Calculated properties

1. HfZrO4 (Pc), defect pair of carbon at the oxygen position and silicon at the hafnium position, polar orthorhombic phase, Hf and Zr in alternate (001) planes, charge -2, at a 4-fold site of O, C1 symmetry, local vibrational mode: the 2nd highest of 3: HSE06 at r2SCAN's lattice (remark: its lab check passed, but had no case like this; the structure may be metastable in r2SCAN) harmonic wavenumber 847 cm-1
2. amorphous In-Ga-Zn-O (In:Ga:Zn = 10:1:1), O atom (bonded to 4 In at 2.11 to 2.24 Å), defect-free, melt-quenched sample 7: r2SCAN (remark: such values missed their lab check; a learned potential made the glass) quadrupole coupling C_Q of ¹⁷O -2.42 MHz, field-gradient asymmetry η 0.70
3. bare GaN(10-10), Al atom (in C2H5Al; bonded to C, and to 2 N and Ga of the surface) of reacted AlEt3 (split into C2H5Al (on Ga and N) and 2 × C2H5 (on Ga)), coverage 1.01 per nm²: r2SCAN ΔSCF on r2SCAN+rVV10 geometries (remark: its lab check passed, but had no case like this; its calibration, in a metal, may not carry over; other products may be lower) core-level Al 2p3/2 binding energy (from the vacuum level of the adsorbate-free surface, calibrated to one measured line) 79.12 eV
4. Zn diffusing along a symmetric Σ5 (310)[001] tilt boundary in BCC molybdenum: r2SCAN (remark: this method missed its lab check) energy of the substitutional Zn above the most stable state of Zn there 0.00 eV, energy of the Zn interstitial or interstitialcy above the most stable state of Zn there 1.14 eV
5. reaction Si3H8* → SiH3SiH2* + SiH3* on Si-terminated CoSi2(111) precovered with 1.3 iPr-amd per nm², 1.49 nm² cell, iPr-amd: N,N'-diisopropylacetamidinate: harmonic transition-state theory on optB88-vdW//rev-vdW-DF2 (remark: the same calculation in rev-vdW-DF2 missed its lab check on clean surfaces' barriers; a lower path, on which other bonds change too, may exist; only an estimate, as no saddle converged) log10 of the forward rate constant in s⁻¹ (200 °C) 2.9, log10 of the forward rate constant in s⁻¹ (300 °C) 4.4, log10 of the forward rate constant in s⁻¹ (400 °C) 5.4, log10 of the backward rate constant in s⁻¹ (300 °C, per site at unit coverages) -2.4, log10 of the reaction probability per collision from the gas (300 °C, if the layer doesn't block it) -7.6
6. w-AlN, defect pair of magnesium at the aluminum position and the nitrogen vacancy, charge -1, spin 1/2, about Cs symmetry, nucleus: Al with 4 N at 1.88 to 1.89 Å, 3.04 Å from the atom with the most spin: PBEsol on HSE06 geometries (remark: the sign means little, as η is near 1) quadrupole coupling eQVzz/h of ²⁷Al -0.82 MHz
7. SiH3Cl* → SiH2Cl* + H* on Ni/Si-terminated NiSi(111) with 1.9 EtCp/nm² preadsorbed, lateral cell area: 1.54 nm²: rev-vdW-DF2 (remark: this method missed its lab check on clean surfaces' barriers; an adsorbed state may be short-lived; no saddle, as the path falls straight to the products) energy of the proposed path's top above the adsorbed reactant 0.18 eV
8. vacancy on an O site with H incorporated, near the interface of Al2O3 on InP(001) with In termination, 0.1 Å into the amorphous Al2O3 from interface 1, the upper cation-terminated (001) face of InP against Al2O3: r2SCAN (remark: one site in one model; the passivant doesn't stay bonded at the defect; this method missed its lab check) O-H bond length (charge state +3) 0.974 Å, harmonic O-H stretch wavenumber (charge state +3) 3593 cm-1, anharmonic O-H stretch wavenumber (charge state +3) 3381 cm-1, harmonic O-D stretch wavenumber (charge state +3) 2615 cm-1, anharmonic O-D stretch wavenumber (charge state +3) 2504 cm-1
9. Y/Cu(100) (single adatom): PBEsol (remark: the same calculation in r2SCAN+rVV10 missed its lab check on barriers) hopping diffusion barrier in the easiest direction 0.298 eV
10. cubic Y2O3 (Ia-3), Al on Y's site next to N on O's site, charge +2, spin 1/2, on the Y site with 6 O at a mean 2.28 Å, about C1 symmetry, nucleus: Y with 6 O at 2.19 to 2.44 Å, 3.35 Å from the atom with the most spin: r2SCAN on HSE06 geometries net spin on the atom (in its Voronoi cell) 0.007 electrons
11. orthorhombic-phase Hf0.5Zr0.5O2 with TiN(111) top and bottom electrodes and 5.6 O atoms added per nm², O atom (bonded to 2 Zr at 2.14 to 2.23 Å, 1 Hf at 2.15 Å and 1 Y at 2.27 Å; bonded to the added Y; 3.8 Å into the orthorhombic Hf0.5Zr0.5O2 from the electrode's outer plane that the polarization points towards) at Y on Hf's site (2.9 Å into the orthorhombic Hf0.5Zr0.5O2 from the electrode's outer plane that the polarization points towards) in a stack: r2SCAN ΔSCF (remark: atoms' shifts narrowly missed their lab check; one small model of the interface; the oxide has a head-to-head domain wall; the oxide's binding energies are probably too high) core-level O 1s binding energy (from the Fermi level, calibrated to one measured line) 531.80 eV
12. (101)-oriented alpha-cristobalite SiO2 with 4.9 Q3 Si-OH surface sites per nm², band of the O-H stretch of hydrogen-bonded OH bonded to Si (one mode per cell) at the reacting site before the step O-MoCl4* + BEt3 → O-MoEtCl3* + BEt2Cl (earlier: MoCl5 binds at O-H and loses Cl as HCl), A_cell = 1.6 nm²: r2SCAN+rVV10 mean length of the stretching bonds 0.969 Å, Cartesian force constant between the bond's two atoms (along the bond) 45.4 eV/Å², hydrogen-bond length from H to Cl 2.28 Å
13. amorphous Ti54Al36N10, melt-quenched, atoms at rest: PBEsol + Kubo-Greenwood (remark: the same calculation in r2SCAN missed its lab check on glasses; a learned potential made the glass) residual resistivity 203 μΩ cm
14. a single Mn adatom at an A step (with a square microfacet) of Ir(111): r2SCAN+rVV10 distance to the nearest Ir atom (at the step's foot) 2.59 Å, Bader charge (at the step's foot) 0.90 e, magnitude of its Hirshfeld spin moment (at the step's foot) 4.34 μB
15. a-InGaZnO4 cooled at a rate of 3 × 10¹² K/s, Ga atom (bonded to 4 O; 3.92 Å from the defect) at an O vacancy holding one H (charge -1; as H on metal; the missing O was bonded to 2 In and 1 Zn; nearest metals In at 1.8 Å, In at 1.9 Å, Zn at 2.2 Å, Ga at 3.3 Å and Zn at 3.5 Å): LAK on r2SCAN geometries (remark: such values missed their lab check; a learned potential made the glass; it may ionize in a larger cell; metals trap two of the electrons, and in HSE06 such forms are almost never as stable as charge +1) quadrupole coupling C_Q of ⁷¹Ga 12.1 MHz
16. bare Rh(111), band of the skeletal bend at CH bonded to two C and Rh (mixed with the antisymmetric Rh-C stretch of CH bonded to two C and Rh; Rh-C stretch of CH bonded to two C and Rh; the 3rd highest in wavenumber of 3 such; one mode per cell) at the reacting site before the step C5H5* + H* → CpH (earlier: CpH dissociates at a bond to H), 1.0 nm² cell: r2SCAN+rVV10 (remark: not checked against measurements) infrared intensity (per cell, field normal to the surface) 0.0 km/mol
17. a single Al adatom on bare anatase TiO2(101): transition-state theory on PBEsol with r2SCAN+rVV10's prefactor (remark: the same calculation in r2SCAN+rVV10 missed its lab check on barriers; the adatom is metastable, as it's lower once it enters or rearranges the surface; it lies within the top layers, so is no ordinary adatom) rate per path of hopping in the second easiest direction (25 °C) 8.4e-27 s⁻¹, rate per path of hopping in the second easiest direction (100 °C) 8.5e-19 s⁻¹, rate per path of hopping in the second easiest direction (250 °C) 1.2e-09 s⁻¹, rate per path of hopping in the second easiest direction (400 °C) 0.00014 s⁻¹
18. V2AlC (P63/mmc), vacancy-mediated tin diffusion, substitutional on the Al site, paired with V_Al: optB86b-vdW on r2SCAN geometries (remark: the same calculation in r2SCAN missed its lab check; diffusion in real samples may be far faster) activation energy of diffusion with equilibrium vacancies (against bulk Al) 3.30 eV
19. amorphous In-Ga-Zn-O (In:Ga:Zn = 1:1:4), O atom (bonded to 4 Zn; 3.93 Å from the defect) at an O vacancy holding one H (charge +1; as H on metal; the missing O was bonded to 1 In and 2 Zn; nearest metals Zn at 1.7 Å, Zn at 1.7 Å, Zn at 2.8 Å, In at 3.0 Å and In at 3.3 Å): HSE06 on r2SCAN geometries (remark: such values missed their lab check; a learned potential made the glass; includes a lasting rearrangement of the glass; the sign means little, as η is near 1) quadrupole coupling C_Q of ¹⁷O -2.92 MHz
20. gaseous GaMe(iPr), name: isopropyl(methyl)gallium: G0W0@ωB97X-D3(BJ)//ωB97X-D3(BJ) (remark: not checked against measurements) binding energy of occupied level 7 (counted from the highest, with levels of like energy grouped) 13.7 eV, binding energy of occupied level 8 (counted from the highest, with levels of like energy grouped) 14.0 eV, binding energy of occupied level 9 (counted from the highest, with levels of like energy grouped) 15.1 eV, binding energy of occupied level 10 (counted from the highest, with levels of like energy grouped) 15.5 eV, binding energy of occupied level 11 (counted from the highest, with levels of like energy grouped) 18.9 eV, binding energy of occupied level 12 (counted from the highest, with levels of like energy grouped) 21.7 eV
21. gaseous SnBr3, name: tin tribromide: binary-encounter-Bethe (BEB) theory on G0W0 levels//ωB97X-D3(BJ) (remark: not checked against measurements) total electron-impact ionization cross section at 10 eV 0.0851 Å², total electron-impact ionization cross section at 12 eV 0.957 Å², total electron-impact ionization cross section at 15 eV 4.11 Å², total electron-impact ionization cross section at 20 eV 8.60 Å², total electron-impact ionization cross section at 30 eV 13.7 Å², total electron-impact ionization cross section at 50 eV 16.8 Å²
22. O-deficient orthorhombic Pca2_1 ZrO2 with uncompensated vacancies on 1.56% of the O sites, pseudomorphic to the polar phase's (001) plane biaxially strained by 0%, adopting its own minimum-energy orientation, Zr32O63 cell: r2SCAN+rVV10 (remark: not checked against measurements) energy relative to the polar Pca21 film 0.0 meV per formula unit
23. bilayer of GaSe-type In2SeTe (Se-In-In-Te from the bottom) in AbbA CaaC stacking, anion positions in capital letters, lowest atomic plane first: optB86b-vdW (remark: not checked against measurements) electrostatic potential step (vacuum above minus below) 517.0 mV, interlayer shear mode of rigid layers 12.0 cm-1, interlayer breathing mode of rigid layers 21.6 cm-1
24. clean Ge(001)-2x1, reaction H2O(g) → OH* + H* (dissociative adsorption; OH goes to the Ge atom and H to the Sn atom) at the two atoms of one dimer (bare Ge and bare Sn), lateral cell area of 2.56 nm²: HSE06-D3(BJ)//r2SCAN+rVV10 (remark: not checked against measurements) adsorption energy before reaction (negative if bound) -0.60 eV, reaction energy (from the separated reactants to the product) -0.72 eV
25. an extra Sc atom in amorphous La2O3, Fermi level at mid-gap: r2SCAN (remark: not checked against measurements; a learned potential made the glass) most stable charge state 3 e
26. SiC (F-43m), P substituting for C at the Si core of a 30° Shockley partial, Burgers vector 1/6⟨112⟩, line along ⟨110⟩, glide plane (111), core structure: glide set, with its core atoms paired along the line, one defect per 12.3 Å of line: r2SCAN (remark: this method missed its lab check in Si) binding energy to the dislocation (positive if they attract, charge +1) 0.98 eV
27. splitting of surface-bound SiCl4 into adsorbed SiCl3 and one chlorine adatom on the silicon-terminated (112) face of tetragonal MoSi2 precovered with 6.5 bromine atoms per square nanometer, lateral cell area: 1.24 nm²: r2SCAN+rVV10//rev-vdW-DF2 (remark: the same calculation in rev-vdW-DF2 missed its lab check on clean surfaces' barriers; the layer has a lower arrangement that the search missed; the surface itself rearranges; the layer rearranges into a higher form than its reference, and a lower one may exist) energy of the transition state relative to the gas-phase reactant 1.63 eV
28. the reaction RuOF4* → RuF4* + O* on Ru(0001) precovered with 15.7 Zn per nm², 1.02 nm² cell: rev-vdW-DF2 (remark: this method missed its lab check on clean surfaces' barriers; the barrier may be far too high, as the path may not begin at the reactant's lowest pose) energy of the transition state relative to the gas-phase reactant -2.36 eV
29. Ga dangling bond (backed by three As) with added OH near the interface of Al2O3 on In0.5Ga0.5As(110), interface 1 (upper (110) face of In0.5Ga0.5As under Al2O3), 1.1 Å into In0.5Ga0.5As: r2SCAN (remark: one site in one model; the site was built around H, so may be tight; a lower structure may be missing; the passivant also bonds to other atoms; not checked against measurements) passivation reaction energy (negative if exothermic) exchanging atoms with O2 molecules and H2 molecules (Fermi level at mid-gap of In0.5Ga0.5As) -3.66 eV, passivation reaction energy (negative if exothermic) from H2O, releasing 1/2 H2 (Fermi level at mid-gap of In0.5Ga0.5As) -1.18 eV
30. amorphous In-Ga-Zn-O (In:Ga:Zn = 4:1:1), O atom (bonded to 2 In and 1 Ga at 1.91 to 2.17 Å), defect-free, melt-quenched sample 5: r2SCAN (remark: such values missed their lab check; a learned potential made the glass) quadrupole coupling C_Q of ¹⁷O 3.15 MHz, field-gradient asymmetry η 0.72
31. interstitial O atom close to the interface between Al2O3 and 4H-SiC(0001), 0.5 Å into the amorphous Al2O3 from interface 2, the C face, (000-1), of 4H-SiC against Al2O3, bonded to 3 Al at charge 0, bonded to 4 Al at charge -2, Fermi level at the VBM of 4H-SiC, against O2 molecules: HISS (remark: one site in one model; includes a wider rearrangement of the stack; the defect moves or rebonds away from this site; its depth differs with its charge; not checked against measurements) formation energy (charge -2) 0.66 eV
32. Ge(100)-(2×1) saturated with coadsorbed OH and H (one of each per dimer, OH in a same-side arrangement along the row), etch step (*Ge)2(*GeH)Ge(OH) + HCl(g) → (*Ge)(*GeH)GeCl(OH) + *GeH (HCl breaking the Ge-Ge back bond), the Ge atom with initial neighbours O 1.80 Å, Ge 2.44 Å, Ge 2.45 Å, Ge 2.52 Å, cleaving its 2.45 Å bond, 1.28 nm² slab cell: r2SCAN+rVV10 (remark: its k-points omit Γ, so the gap may be too wide) highest occupied level of the slab (before the step, relative to vacuum) -5.08 eV, lowest unoccupied level of the slab (before the step, relative to vacuum) -3.68 eV